Simulation summary

1. orthorhombic LiAuS2 in Pnnm: PBEsol (remark: doubtful) lowest optical phonon at the zone centre (negative if imaginary) -42.54 cm⁻¹
2. rhombohedral ordered AlAs0.75Sb0.25 in R3m, under biaxial strain of +2% in the (0001) plane, other dimensions fixed: PET-OMAD-S (machine-learned potential) lowest optical phonon at the zone centre (negative if imaginary) 49.17 cm⁻¹
3. Cu3Au-type TiPt3, (001) in-plane biaxial strain of -1.2%: AM05 lowest optical phonon at the zone centre (negative if imaginary) 104.5 cm⁻¹
4. C11b NbSi2 in I4/mmm, +0.5% biaxial strain in the (001) plane: PET-OMat-S (machine-learned potential) lowest optical phonon at the zone centre (negative if imaginary) 233.2 cm⁻¹